Calculated properties

An O atom (bonded to 2 Ga and 2 Zn; 3.91 Å from the defect) at an O vacancy holding one H (charge +1; as H on metal; the missing O was bonded to 2 Ga and 1 Zn; nearest metals Ga at 1.8 Å, Zn at 2.0 Å, Ga at 2.8 Å, Zn at 3.2 Å and In at 3.3 Å) in amorphous InGaZnO4 was studied in HSE06 on r2SCAN geometries (remark: such values missed their lab check; a learned potential made the glass; the sign means little, as η is near 1), where its quadrupole coupling C_Q of ¹⁷O equals -1.48 MHz.